DFT results

Compound	Symmetry	Theory	Computed VBM–CBM gap [eV]	lab value
Sc6Co5Pd	Cmmm	r2SCAN meta-GGA	0.00	-
monoclinic Rb2BaMgF6	#14	r2SCAN meta-GGA	7.18	-
YRhBi	F-43m	r2SCAN meta-GGA	0.00	-
monoclinic Ta3CS3	#11	HSE06 hybrid DFT	0.00	-
AgRhS2	R3m	HSE06 hybrid DFT	1.60	-
monoclinic CuAuTe2	#12	r²SCAN+rVV10	0.00	-
hexagonal Sr2AgAuSb2	#187	HSE06 hybrid DFT	0.00	-
monoclinic InAlSnF6	#8	HSE06 hybrid DFT	4.41	-
tetragonal Cu2FeInTe4	#82	HSE06 hybrid DFT	0.62	-
monoclinic AgPdS4	#13	HSE06 hybrid DFT	0.00	-
orthorhombic FrGdCdTe3	#63	HSE06 hybrid DFT	2.26	-
rhombohedral K2Eu(CO3)2	#166	HSE06 hybrid DFT	2.47	-
monoclinic K2Mg3Br8	#12	HSE06 hybrid DFT	5.27	-
orthorhombic Am4Pd3Au	#25	r2SCAN meta-GGA	0.00	-
cubic Fr3RhF6	#225	HSE06 hybrid DFT	4.68	-
triclinic SrWON2	#1	HSE06 hybrid DFT	1.42	-
rhombohedral Tl2CaGeCl6	#148	r²SCAN+rVV10	3.76	-
monoclinic Sr2Ga2SiO7	#4	HSE06 hybrid DFT	5.28	-
orthorhombic RbNb3O8	#59	HSE06 hybrid DFT	4.09	-
rhombohedral Cu3AuS2	#166	HSE06 hybrid DFT	2.67	-
tetragonal SrSeO4	#141	HSE06 hybrid DFT	5.86	-
monoclinic AlPoBr	#14	HSE06 hybrid DFT	3.06	-
monoclinic K2LiBP2O8	#14	HSE06 hybrid DFT	7.35	-
monoclinic Cu2(SO4)3	#15	HSE06 hybrid DFT	1.49	-
K5AsS4Br2	Amm2	HSE06 hybrid DFT	3.39	-
orthorhombic CaBiMn2O6	#31	HSE06 hybrid DFT	0.00	-
rock-salt CdSe	-	GW (G0W0@HSE06)	0.59	CdSe (hexagonal (α)): band gap = 1.7 eV (direct)
NaGaH3BP2O10	C2/c	HSE06 hybrid DFT	7.31	-
monoclinic Rb3Sr2PaSe6	#12	HSE06 hybrid DFT	2.99	-
orthorhombic ordered RhSb0.5As0.5	#26	HSE06 hybrid DFT	0.00	-
rhombohedral BaHTe	#160	HSE06 hybrid DFT	2.80	-
La3VO5(OH)3	P21/m	HSE06 hybrid DFT	3.47	-